DFT results

- Sc2Au2SnGe in P-4m2: LAK (remark: doubtful: it includes the strain energy of another functional's geometry) mixing energy relative to ScAuSn and ScAuGe in the F4̄3m structure 15.48 meV atom⁻¹